Calculated properties

HSE06@PBE run on Sn2ZnO3 (space group C2/m), (100) surface, 4.4 Å film finished: theoretical minimum vertical band gap = 1.715 eV
DFT (r2SCAN) run on AgCoAl(110) (space group No. 107), 8.2 Å film finished: workfunction = 4.68 eV
DFT (LDA) run on MgZnO2 (space group P3m1), N substituting for O (next to 3 Mg and 1 Zn), 1 in 18 finished: M_tot per cell = 1 Bohr magnetons, largest atomic spin magnetic moment = 0.596 Bohr magnetons
WC run on TiFeSb4(100) (space group No. 97), 10.0 Å film finished: workfunction = 4.63 eV
DFT-PBEsol run on Zn2Al5 (space group C2/m), neutral Zn-on-Al antisite (next to 10 Al and 2 Zn), 35-atom cell, Zn-rich (remark: doubtful: it includes the strain energy of another functional's geometry) finished: formation energy = 0.13 eV
DFT-PBEsol run on B2 HfOs (remark: doubtful) finished: E_form = -0.70 eV/atom; vs experiment: formation enthalpy -93.4 kJ/mol
r2SCAN+rVV10 run on rhombohedral AlF3, V_Al^× defect, 32-atom cell, F-rich (remark: doubtful: it includes the strain energy of another functional's geometry) finished: formation energy = 4.15 eV
optB86b-vdW run on MoSTe (space group P-3m1), neutral S vacancy, under -0.8% of biaxial strain in the (0001) plane (on the ordered crystal's own axes), 24-atom cell (remark: doubtful) finished: M_tot per cell = 0.126 Bohr magnetons, largest atomic spin magnetic moment = 0.035 Bohr magnetons